{"formula": "beta-FeSi2", "case": "temperature: 600, carriers: holes, doping: 19", "experimental value": "FeSi2 (β, Cmce): band gap = 0.85 eV (direct, approximate)", "xc": "r²SCAN's bands with HSE06's correction to the gap (with spin-orbit coupling)", "bandgap calculated with spin–orbit coupling (SOC) [eV]": 1.60}
{"formula": "Cd7MgO8", "sg": "P3m1", "xc": "HSE06", "bandgap calculated with spin–orbit coupling (SOC) [eV]": 1.43, "density ρ [g cm⁻³]": 6.22, "E_compound − E_competing phases [meV/atom]": 33}
{"formula": "SrZn7O8", "sg": "P3m1", "xc": "HSE06", "bandgap calculated with spin–orbit coupling (SOC) [eV]": 2.67, "density ρ [g cm⁻³]": 5.43, "E_compound − E_competing phases [meV/atom]": 57}
{"formula": "Ra4Hf3TiO12", "sg": "P4/mmm", "xc": "HSE06", "bandgap calculated with spin–orbit coupling (SOC) [eV]": 3.16, "density ρ [g cm⁻³]": 9.61, "E_compound − E_competing phases [meV/atom]": 18}
{"formula": "Ga4LiNa3Si8O24", "sg": "P2", "xc": "r2SCAN", "bandgap calculated with spin–orbit coupling (SOC) [eV]": 5.31}
{"formula": "wurtzite-stannite MgCu2SiSe4", "case": "temperature: 600, carriers: holes, doping: 19", "xc": "r²SCAN's bands with HSE06's correction to the gap (with spin-orbit coupling)", "bandgap calculated with spin–orbit coupling (SOC) [eV]": 2.10}
{"formula": "PdCuSbS3", "sg": "P212121", "case": "temperature: 600, carriers: holes, doping: 19", "xc": "r²SCAN's bands with HSE06's correction to the gap (with spin-orbit coupling)", "bandgap calculated with spin–orbit coupling (SOC) [eV]": 1.24}
{"formula": "BeCu2SiS4", "sg": "I-42m", "case": "temperature: 600, carriers: electrons, doping: 19", "xc": "r²SCAN's bands with HSE06's correction to the gap (with spin-orbit coupling)", "bandgap calculated with spin–orbit coupling (SOC) [eV]": 2.70}
{"formula": "Ni34Zr3O40", "sg": "I4/mmm", "xc": "r²SCAN+U", "bandgap calculated with spin–orbit coupling (SOC) [eV]": 3.06}
{"formula": "InRbTe2", "sg": "I4/mcm", "case": "temperature: 900, carriers: electrons, doping: 19", "xc": "r²SCAN's bands with HSE06's correction to the gap (with spin-orbit coupling)", "bandgap calculated with spin–orbit coupling (SOC) [eV]": 1.62}
{"formula": "Ta2Pd3Se8", "sg": "Pbam", "case": "temperature: 600, carriers: electrons, doping: 19", "xc": "r²SCAN's bands with HSE06's correction to the gap (with spin-orbit coupling)", "bandgap calculated with spin–orbit coupling (SOC) [eV]": 1.13}
{"formula": "HgZn2Se3", "sg": "Cc", "xc": "derived from HSE06 and from r²SCAN's bands fitted to HSE06's (with spin-orbit coupling)", "bandgap calculated with spin–orbit coupling (SOC) [eV]": 1.27}
{"formula": "Hf7SiO16", "sg": "P1", "xc": "PBE0", "bandgap calculated with spin–orbit coupling (SOC) [eV]": 6.85, "density ρ [g cm⁻³]": 9.44, "E_compound − E_competing phases [meV/atom]": 98}
{"formula": "Nb3TiO6", "sg": "R-3", "xc": "derived from HSE06 and from r²SCAN's bands fitted to HSE06's (with spin-orbit coupling)", "bandgap calculated with spin–orbit coupling (SOC) [eV]": 1.39}
{"formula": "sulvanite NbCu3S4", "sg": "P-43m", "case": "temperature: 300, carriers: holes, doping: 19", "xc": "r2SCAN", "bandgap calculated with spin–orbit coupling (SOC) [eV]": 1.79}
{"formula": "HfTl2Te3", "sg": "P21/m", "case": "temperature: 600, carriers: electrons, doping: 19", "xc": "r2SCAN", "bandgap calculated with spin–orbit coupling (SOC) [eV]": 0.12}